Computed values

Formula & Symmetry & Case & Functional & Remark & Result \\
\hline
Pca2_1 Hf0.5Zr0.5O2:(Al,Ge) with 12.5% Al and 6.25% Ge on the cation sublattice and 3.12% charge-compensating V_O on the O sublattice & - & stress-free, one SQS (Hf13Zr13Al4Ge2O62), homogeneous switching, polar layers become spacers and spacers become polar & HSE06 on r2SCAN+rVV10 geometries & the polar phase is strongly distorted; the band's highest image may be no saddle; another path to the same state is lower & calculated energy band gap (at the transition state) 5.43 eV \\
single Mo adatom on Pd(1 ML, pseudomorphic)/Cu(111) & - & - & RPBE & the same calculation in r2SCAN+rVV10 missed its lab check on metal adatoms; the adatom is metastable, as it's lower once it enters or rearranges the surface; the adatom is partly embedded, or the surface buckles under it; functionals disagree on its spin; the added element's arrangement is assumed & adatom adsorption energy E_ads (gas-phase atom as zero, negative if bound) -2.448 eV \\
trigonal W2C & P-31m, #162 & Co diffusing by the vacancy mechanism, on the W sublattice, in a pair with one W vacancy & r2SCAN & not checked against measurements; a lower path may be missing; activation energies built on it missed their lab check & diffusion barrier along [001] 2.77 eV; upper-bound activation energy for migration in three dimensions 2.86 eV; E_saddle,max (solute hops) − E_min (solute–vacancy pair) 1.44 eV \\
amorphous InGaZnO4 & - & In atom (bonded to 5 O; to 6 O without the defect; 2.54 Å from the defect) at an O vacancy (charge +2; the missing O was bonded to 3 In and 1 Ga; nearest metals In at 2.1 Å, Ga at 2.3 Å, In at 2.5 Å, In at 3.0 Å and Ga at 3.3 Å) & HSE06 on r2SCAN geometries & such values missed their lab check, which had only other elements; a learned potential made the glass; includes a lasting rearrangement of the glass & C_Q(¹¹⁵In) -216 MHz \\
the reaction CO2* → CO* + O* on Mo(110) precovered with 10.7 CO per nm² & - & 1.12 nm² cell & rev-vdW-DF2 & not checked against measurements & reaction energy relative to isolated adsorbed species, without coadsorbate interactions -1.07 eV \\
three-coordinated Si defect (2 × Si, 1 × O neighbors) near the interface of Si(001) with a SiO2/HfO2 stack, SiO2 next to the Si & - & 0.5 Å into the Si from interface 4, the lower (001) face of Si against SiO2, total charge 0, reaction: Si-H → bare Si + H on a nearby anion & HISS & one path at one site in one model; the products have a lower arrangement; the same calculation in HSE06 missed its lab check & reverse energy barrier 0.09 eV; reaction energy 2.84 eV \\
non-crystalline Si3N4 with 4.3 surface NH2 and 4.3 surface NH per square nanometer & - & tetrakis(dimethylamido)zirconium adsorbed, surface cell area 1.16 nm², p = 10 Pa & transition-state theory on r2SCAN+rVV10 & not checked against measurements; one patch of a glass that a learned potential made; the slab has a lower form & log10 of the fractional coverage of physisorbed or chemisorbed intact molecules in equilibrium with the gas at 250 °C, not counting reactions -6.0 \\
amorphous phase of In-Ga-Zn-O with 1:1:4 cation stoichiometry & - & O atom (bonded to 2 Ga and 2 Zn; to 2 Ga and 1 Zn without the defect; 3.03 Å from the defect) at interstitial H (charge -1; as H on metal; nearest metals Zn at 1.6 Å, Zn at 1.9 Å, Zn at 2.6 Å, Zn at 2.8 Å and Zn at 2.9 Å) & r2SCAN & not checked against measurements; a learned potential made the glass; usually not the lowest form at this charge; includes a lasting rearrangement of the glass; without the cell's charged background, about 0.2 eV higher per unit of positive charge; with the core hole its sign may differ & initial-state oxygen 1s core-electron binding energy minus its mean value in the film without defects 0.27 eV; change in the atom's initial-state O 1s binding energy on introducing the defect 0.27 eV \\